Calculated properties

HSE06 predicts that a two-dimensional structure of indium telluride In₂Te₃ (on the lattice of Sb2Te3) has a calculated electronic band gap of 1.40 eV.
GLLB-SC gives Si₅Ge₃ in P4̄3m (+2.4% biaxial strain in the (111) plane, other dimensions held) a calculated electronic band gap of 0.81 eV.